We ran HISS+SOC on the (11-20) face of rhombohedral BaNiF6 (barium hexafluoronickelate(IV)) (No. 166) (t_film = 3.7 Å) and found that its electron affinity is 6.09 eV. When neutral antisite In on the Se sublattice (site 1 of 4) in hexagonal InGaSe2 (No. 187) (48-atom supercell, elemental reference states) is calculated with rVV10, the formation energy is 2.26 eV. When a (110) slab of CsH2N (~10 Å thick, indexed on the ordered crystal's axes, outermost H replaced by Li) is calculated with HSE06, the ionization energy is 1.73 eV. We ran SevenNet-l3i5 (machine-learned potential) on orthorhombic Mn5Ga6 (No. 71) and found that its formation energy is -0.17 eV per atom.